Computed values

| Formula | Space group | Case | Method | Remark | Result | expt. |
|---|---|---|---|---|---|---|
| ZrMoO5 | Pnma | - | r²SCANh | - | calculated band gap 3.6 eV | - |
| Pt3ZnB | R-3m | - | r²SCAN | - | bulk modulus 187 GPa | - |
| CuPt-ordered Ga2AsP | - | - | r²SCAN | - | electron mass in the lightest direction 0.15 mₑ; electron mass in the heaviest direction 0.27 mₑ; electrons' distance to the next band at their edge 0.22 eV; electrons' least distance to the next band, among the states near their edge 0.18 eV; distance from the electrons' edge to the other spin's 0.00 eV; hole mass in the lightest direction 0.27 mₑ | - |
| YHf2Ru3 | P4/mmm | - | r²SCAN | - | density 11.71 g/cm³; energy above competing phases -1 meV/atom; cohesive energy 6.65 eV/atom; states at Fermi level 0.29 per eV per atom | - |
| SrAl4O7 | C2/c | - | r²SCAN+rVV10 | - | bulk modulus 116 GPa | - |
| LiCu8 | P-1 | - | r²SCAN, for the best-conducting or the mean polarisation | - | energy of the lowest plasmon for the best-conducting or the mean polarisation 10.47 eV | - |
| SrSc2O4 | Pnma | - | r²SCAN | - | formation energy -3.6 eV per atom | - |
| SrLa2Co | R3m | - | r²SCAN | the magnetic order is undecided | largest atomic moment 0.09 μB; magnetisation 0.03 T; size of the spin polarisation at Fermi level 18 % | - |
| Sc2Pd3Si2 | Pbam | - | r²SCAN | - | density 6.85 g/cm³; energy above competing phases -3 meV/atom; cohesive energy 5.22 eV/atom; states at Fermi level 0.30 per eV per atom | - |
| Ga8O5(BO4)(BO3)3 | Cm | - | r²SCANh | - | calculated least direct gap 4.61 eV; density 4.39 g/cm³; energy above competing phases 31 meV/atom | Ga8O5(BO4)(BO3)3 (C2/m): band gap 4.46 eV (powder, hydrothermal synthesis) |
| Mg5Se4S | Immm | - | Boltzmann equation in r²SCAN | - | share of the lattice thermal conductivity that is tunnelling between modes in r2SCAN at 300 K 6.33 %; ratio of the best direction's lattice thermal conductivity to the worst's at 300 K by the Boltzmann equation in r2SCAN 1.25; lattice thermal conductivity in its worst direction at 300 K by the Boltzmann equation in r2SCAN 5.16 W/(m K); mean width of the phonons, as a share of their frequency, in r2SCAN at 300 K 3.3 %; mean lattice thermal conductivity at 300 K by the Boltzmann equation in r2SCAN 5.74 W/(m K) | - |
| Ti3Pd4 | I4/mmm | - | r²SCAN | - | spin polarisation of the current, negative for the minority spin 0.00 %; lowest plasma frequency of any direction 2.47 eV; highest plasma frequency of any direction 3.77 eV; resistivity times mean free path 13.5 10⁻¹⁶ Ω m²; resistivity times mean free path, along the best axis 10.8 10⁻¹⁶ Ω m²; resistivity times mean free path, along the worst axis 26.2 10⁻¹⁶ Ω m² | - |
| TbPt2Cu3 | P6/mmm | - | r²SCAN | - | width of the hyperbolic range of photon energy 0.00 eV; chroma C* 7; lightness L* 81.6; redness a* 0.00; yellowness b* 7; least plasma energy over polarisations 3.99 eV | - |
| CdBe4Te5 | I-4m2 | - | HSE | - | calculated band gap 2.5 eV | - |
| Ba6PdAu2 | Pnnm | - | r²SCAN | - | shear modulus 8 GPa; Young's modulus 20 GPa | - |
| SrCaGa4O8(211) slab | Imm2 | - | r²SCAN | - | surface energy 1.2 J/m² | - |
| Sc2BiO | P4/nmm | - | derived from Eliashberg theory (on r²SCAN's linear response, with PBEsol's spin-orbit correction) | - | thermodynamic critical field at 0 K 3 mT | - |
| InAsTe3 | P2_1/m | - | r²SCAN+rVV10 | without scattering by electrons | lattice thermal conductivity along b at 300 K by the Boltzmann equation in r2SCAN 1.60 W/(m K); lattice thermal conductivity along c at 300 K by the Boltzmann equation in r2SCAN 0.48 W/(m K); lattice thermal conductivity in its best direction at 300 K by the Boltzmann equation in r2SCAN 1.60 W/(m K) | - |
| SmSnBi | Cmcm | - | Meep, on r²SCAN+rVV10 | - | wire-grid extinction ratio at 193 nm 14.7 dB; wire-grid transmittance at 193 nm 31 % | - |
| AgCdCr4Se8 | F-43m | - | r²SCAN | - | magnetic moment 0.8 μB per atom | - |
| AgZnGaTe3 | Cm | - | HSE06 with spin-orbit coupling where it matters, at 300 K | - | density-of-states mass of the electrons in HSE06 0.12 mₑ | - |
| Cu2Al2TeSe3 | C2 | - | Boltzmann equation in r²SCAN+rVV10 | - | share of the lattice thermal conductivity that is tunnelling between modes at 300 K by the Boltzmann equation in r2SCAN 1.38 %; ratio of the best direction's lattice thermal conductivity to the worst's at 300 K by the Boltzmann equation in r2SCAN 1.10; lattice thermal conductivity in its worst direction at 300 K by the Boltzmann equation in r2SCAN 6.01 W/(m K); mean width of the phonons, as a share of their frequency, in r2SCAN with dispersion forces at 300 K 1.5 %; mean lattice thermal conductivity at 300 K by the Boltzmann equation in r2SCAN 6.29 W/(m K) | - |
| LiBeAs | P4/nmm | - | r²SCAN | - | magnetic moment 0.0 μB per atom | - |
| K2HgSnSe4 | I-42m | - | HSE | - | magnetic moment 0.0 μB per atom | - |
| Sr2InGe | P2_1/m | - | r²SCAN | - | resistivity at 300 K of a square wire 8 nm wide in r2SCAN 100.8 μΩ cm | - |
| Hf2AlN MAX phase | - | - | GGA-PBEsol | - | density 10.72 g/cm³; energy above competing phases 5 meV/atom; states at Fermi level 0.33 per eV per atom | - |
| Ga2Se5 | I4/m | - | r²SCAN | - | formation energy -0.5 eV per atom | - |
| YCo2Ge2 | I4/mmm | - | r²SCAN | - | magnetic moment 0.0 μB per atom | - |
| RhAs | Pnma | - | phonons alone in r²SCAN, at 300 K | - | mean free path of electrons at 300 K in r2SCAN, with any correction for spin-orbit coupling 4.4 nm; phonon-limited resistivity at 300 K in r2SCAN, with any correction for spin-orbit coupling 55.12 μΩ cm | - |
| NaCdBi | Pnma | - | r²SCAN+rVV10 | - | density 6.78 g/cm³; energy above competing phases 14 meV/atom; cohesive energy 1.99 eV/atom; states at Fermi level 0.03 per eV per atom | - |
| Al2Te2Se | Cc | temperature: 600, carriers: electrons, doping: 19 | r²SCAN | - | ratio of the best axis's peak power factor with electrons at 600 K by AMSET to the worst axis's at that doping 3.7; peak figure of merit with electrons at 600 K for an assumed lattice 1.02; electrons' deformation potential 1.7 eV; electronic permittivity, as AMSET was given it 6.4 | - |
| Nb6RhPd | Pm-3 | (211) surface | r²SCAN | - | work function 3.9 eV | - |